Dy2IrRu3Si4 [C222, orthorhombic] / PET-OMat-S (machine-learned potential) / V/N: 16.7 A^3/atom